DFT (r2SCAN) predicts that an O atom (bonded to 3 Ga; to 3 Ga and 1 Zn without the defect; 2.69 Å from the defect) at an O vacancy holding one H (charge +1; as H on metal; the missing O was bonded to 2 In and 1 Ga; nearest metals In at 2.0 Å, Ga at 2.0 Å, In at 2.1 Å, Ga at 3.0 Å and In at 3.5 Å) in low-density a-InGaZnO4 model with ρ = 5.24 g·cm⁻³ (remark: not checked against measurements; a learned potential made the glass; without the cell's charged background, about 0.2 eV higher per unit of positive charge; with the core hole its sign may differ) has an initial-state O 1s core-level shift (CLS) from the mean O binding energy in the defect-free film of 0.93 eV and an initial-state O 1s core-level binding energy shift relative to the same atom in the defect-free structure of 0.05 eV.

DFT (r2SCAN) gives an O atom (of a hydroxyl; neighbours In at 2.24 Å (which has 5 O), In at 2.35 Å (6 O), In at 2.48 Å (4 O); H at 0.968 Å; 0.97 Å from the defect) at interstitial H (charge -1; as a hydroxyl; nearest metals In at 2.7 Å, In at 2.8 Å, In at 2.9 Å, Ga at 2.9 Å and Ga at 2.9 Å) in In-Ga-Zn oxide (amorphous, 2:1:1 metal atomic ratio) (remark: not checked against measurements; a learned potential made the glass; metals trap two of the electrons, and in HSE06 such forms are almost never as stable as charge +1; includes a lasting rearrangement of the glass; without the cell's charged background, about 0.2 eV higher per unit of positive charge; with the core hole its sign may differ) an initial-state O 1s core-level shift (CLS) from the mean O binding energy in the defect-free film of 1.02 eV and an initial-state O 1s core-level binding energy shift relative to the same atom in the defect-free structure of 1.46 eV.

DFT (r2SCAN) predicts that an O atom (bonded to 4 Zn; 3.83 Å from the defect) at an O vacancy (charge 0; the missing O was bonded to 1 In and 3 Zn; nearest metals In at 1.7 Å, Zn at 1.8 Å, Zn at 1.9 Å, Zn at 2.3 Å and Zn at 3.4 Å) in amorphous indium-zinc oxide (1:3 In:Zn) (remark: not checked against measurements; a learned potential made the glass; with the core hole its sign may differ) has an initial-state O 1s core-level shift (CLS) from the mean O binding energy in the defect-free film of -0.04 eV and an initial-state O 1s core-level binding energy shift relative to the same atom in the defect-free structure of -0.03 eV.

DFT (r2SCAN) predicts that an O atom (bonded to 3 Ga; 2.47 Å from the defect) at an O vacancy holding two H (charge 0; as two H on metals; the missing O was bonded to 3 Ga; nearest metals Ga at 1.6 Å, Ga at 1.8 Å, Ga at 2.7 Å, Ga at 2.8 Å and Ga at 3.4 Å) in amorphous Ga2O3 (remark: not checked against measurements; a learned potential made the glass; with the core hole its sign may differ) has an initial-state O 1s core-level shift (CLS) from the mean O binding energy in the defect-free film of 0.44 eV and an initial-state O 1s core-level binding energy shift relative to the same atom in the defect-free structure of 0.34 eV.

DFT (r2SCAN) gives an O atom (bonded to 1 Ga and 3 Zn; 3.38 Å from the defect) at an O vacancy (charge 0; the missing O was bonded to 1 In, 1 Ga and 2 Zn; nearest metals Ga at 1.4 Å, Zn at 1.4 Å, In at 2.5 Å, Zn at 2.7 Å and Zn at 3.4 Å) in In-Ga-Zn oxide (amorphous, 1:3:2 metal atomic ratio) (remark: not checked against measurements; a learned potential made the glass; with the core hole its sign may differ) an initial-state O 1s core-level shift (CLS) from the mean O binding energy in the defect-free film of 0.33 eV and an initial-state O 1s core-level binding energy shift relative to the same atom in the defect-free structure of 0.14 eV.

DFT (r2SCAN) predicts that an O atom (neighbours Ga at 1.93 Å (which has 4 O), Zn at 2.00 Å (4 O), Zn at 2.00 Å (4 O), In at 2.51 Å (5 O); 2.87 Å from the defect) at an O vacancy (charge +2; the missing O was bonded to 1 In and 2 Zn; nearest metals In at 2.3 Å, Zn at 2.6 Å, Zn at 2.9 Å, Zn at 2.9 Å and Zn at 3.1 Å) in amorphous In-Ga-Zn oxide (In:Ga:Zn = 1:3:6) (remark: not checked against measurements; a learned potential made the glass; without the cell's charged background, about 0.2 eV higher per unit of positive charge; with the core hole its sign may differ) has an initial-state O 1s core-level shift (CLS) from the mean O binding energy in the defect-free film of 0.65 eV and an initial-state O 1s core-level binding energy shift relative to the same atom in the defect-free structure of 0.49 eV.

DFT (r2SCAN) predicts that an O atom (neighbours Ga at 1.85 Å (which has 3 O), Zn at 1.95 Å (4 O), In at 2.06 Å (6 O); 3.23 Å from the defect) at an O vacancy (charge 0; the missing O was bonded to 3 Ga; nearest metals Ga at 1.4 Å, Ga at 1.6 Å, Ga at 2.1 Å, Ga at 2.8 Å and Ga at 3.4 Å) in amorphous In-Ga-Zn oxide (In:Ga:Zn = 1:4:1) (remark: not checked against measurements; a learned potential made the glass; with the core hole its sign may differ) has an initial-state O 1s core-level shift (CLS) from the mean O binding energy in the defect-free film of -0.94 eV and an initial-state O 1s core-level binding energy shift relative to the same atom in the defect-free structure of -0.80 eV.